Calculated properties

## β-Si3N4(0001) functionalized with NH2 at 6.0/nm² and NH at 6.0/nm², band of the Si-N stretch of NH2 bonded to Si (mixed with the motion of the slab's own bonds; 5 modes per cell) at the reacting site before the step N-H* + Hf(NEtMe)4 → N-Hf(NEtMe)3* + HNEtMe, 1.5 nm² surface cell
r²SCAN+rVV10 results
d_avg of the bonds involved in the stretching mode: 1.728 Å
Cartesian harmonic force constant k coupling the two atoms along their bond: 20.2 eV/Å²

## α-GaN, pair made of Be at the Ga position and Be at the Ga position, charge -1, spin 1/2, about Cs symmetry, nucleus: Ga with 4 N at 1.95 Å, 5.13 Å from the atom with the most spin
DD-PBE0 on HSE06 geometries results
⁶⁹Ga quadrupole coupling constant: -4.05 MHz
local spin population from Voronoi analysis: 0.002 electrons